Computed values

## OH-terminated amorphous SiO2 (4.1 OH nm⁻²), C atom (in C6H14NSi; bonded to 3 H and Si; one of 2 alike) of the adsorbed product of the step O-H* + SiMe3(NC4H8) → O-SiMe2(NC4H8)* + CH4, adsorption density 0.69 nm⁻²
HSE06 ΔSCF on r²SCAN+rVV10 geometries results
remark: not checked against measurements; one small patch, and a learned potential made the glass; the surface is metastable, as it has a lower form; the product may have lower forms
core-level C 1s binding-energy shift (relative to C bonded to 3 H and Si in gaseous SiMe3(NC4H8)): 0.30 eV

## Ir (space group #225), sheared along [11-2] on (111) with all other stress components relaxed to a constant 2 GPa hydrostatic tension, stress and strain in excess of their hydrostatic values
r2SCAN results
strain normal to the shear plane at 1.4% shear strain: 0.0 %
strain normal to the shear plane at 3.5% shear strain: 0.1 %
strain normal to the shear plane at 7% shear strain: 0.4 %
strain normal to the shear plane at 10.5% shear strain: 0.9 %